Calculated properties

Crystal  Symmetry  Functional  Computed smallest direct gap [eV]
cadmium tin sulfide (CdSnS<sub>2</sub>)  P-6m2  HSE06@PBE  1.217